With GGA-PBEsol, we obtain for an ordered alloy formed by replacing 1 out of every 16 Mo atoms with Ni in Mo [#229] (Mo15Ni cell in Pm-3m, no net charge) a lattice constant a_avg expressed for the parent unit cell of 3.114 angstrom.

With RPBE, we obtain for an ordered alloy with Ir on 1 of 16 Cu sites in Cu [Fm-3m] (neutral Cu15Ir cell of symmetry Im-3m) a lattice constant a_avg expressed for the parent unit cell of 3.689 angstrom.